TlUO2(HSeO3)(SeO3) (P21/c, no. 14) | strained cells' stresses (r²SCAN) | input longitudinal modulus for the AMSET calculation: 39 GPa
AgCuAl2S4 (I-42m, no. 121) | strained cells' stresses (r²SCAN) | input longitudinal modulus for the AMSET calculation: 118 GPa
AgScO2 (P63/mmc, no. 194), temperature: 300, bands: hse06, carriers: holes, doping: 19 | strained cells' stresses (r²SCAN) | input longitudinal modulus for the AMSET calculation: 189 GPa
HgP2 (P63/mmc, no. 194), temperature: 600, bands: hse06, carriers: holes, doping: 21 | strained cells' stresses (r²SCAN+rVV10) | input longitudinal modulus for the AMSET calculation: 59 GPa
HfSnO4 (Cmmm, no. 65) | strained cells' stresses (r²SCAN) | input longitudinal modulus for the AMSET calculation: 355 GPa
Cs2SnSe3 (C2/m, no. 12) | strained cells' stresses (r²SCAN+rVV10) | input longitudinal modulus for the AMSET calculation: 22 GPa
KGe (I41/acd, no. 142) | strained cells' stresses (r²SCAN) | input longitudinal modulus for the AMSET calculation: 32 GPa
chalcopyrite CuAlS2 (I-42d, no. 122), temperature: 600, carriers: electrons, doping: 19 | strained cells' stresses (r²SCAN+rVV10) | input longitudinal modulus for the AMSET calculation: 142 GPa
ScAlCO (R-3m), temperature: 900, bands: hse06, carriers: electrons, doping: 19 | strained cells' stresses (r²SCAN) | input longitudinal modulus for the AMSET calculation: 358 GPa
AgZnGaSe3 (Cm, no. 8) | strained cells' stresses (r²SCAN) | input longitudinal modulus for the AMSET calculation: 89 GPa
Sr2GeO4 (P21/c, no. 14) | strained cells' stresses (r²SCAN) | input longitudinal modulus for the AMSET calculation: 145 GPa
BiRhTe (P213, no. 198), temperature: 600, carriers: electrons, doping: 19 | strained cells' stresses (r²SCAN+rVV10) | input longitudinal modulus for the AMSET calculation: 190 GPa
Bi2OS2 (P4/nmm, no. 129), temperature: 300, carriers: holes, doping: 19 | strained cells' stresses (r²SCAN+rVV10) | input longitudinal modulus for the AMSET calculation: 113 GPa
MgZn3O4 (Cm) | strained cells' stresses (r²SCAN) | input longitudinal modulus for the AMSET calculation: 202 GPa
Ag2MgGeS4 (I-4) | strained cells' stresses (r²SCAN+rVV10) | input longitudinal modulus for the AMSET calculation: 83 GPa
SrZrSe3 (Pnma, no. 62) | strained cells' stresses (r²SCAN+rVV10) | input longitudinal modulus for the AMSET calculation: 92 GPa
Cd4TeSe3 (P-43m), temperature: 300, carriers: electrons, doping: 18 | strained cells' stresses (r²SCAN+rVV10) | input longitudinal modulus for the AMSET calculation: 69 GPa
Y3GaO6 (Cmc21, no. 36) | strained cells' stresses (r²SCAN) | input longitudinal modulus for the AMSET calculation: 241 GPa
CdZnTeSe (R3m, no. 160) | strained cells' stresses (r²SCAN+rVV10) | input longitudinal modulus for the AMSET calculation: 78 GPa
CuIn5Te8 (P-42m) | strained cells' stresses (r²SCAN+rVV10) | input longitudinal modulus for the AMSET calculation: 52 GPa
α-CsSb (P212121), temperature: 600, carriers: holes, doping: 19 | DFT-r2SCAN | input longitudinal modulus for the AMSET calculation: 18 GPa
AgInS2 (Pna21) | strained cells' stresses (r²SCAN) | input longitudinal modulus for the AMSET calculation: 78 GPa
Bi2SeS2 (R-3m, no. 166) | strained cells' stresses (r²SCAN+rVV10) | input longitudinal modulus for the AMSET calculation: 62 GPa
Ru2SeS3 (R-3, no. 148), temperature: 600, bands: hse06, carriers: electrons, doping: 19 | strained cells' stresses (r²SCAN+rVV10) | input longitudinal modulus for the AMSET calculation: 341 GPa